Simulation summary

Crystal & Space group & System & Theory & Result \\
\hline
Al$_{6}$AsPS$_{4}$ & #12 & in the Sc$_{6}$AsPS$_{4}$ lattice & HSE06 hybrid DFT & DOS within ~0.4 eV of E$_{F}$ 0.256 states/eV per atom \\
Ba$_{2}$CaGaO & #123 & - & WC & DOS within ~0.4 eV of E$_{F}$ 0.528 states/eV per atom; ω$_{max}$(Γ) of the simulation cell 420.1 1/cm \\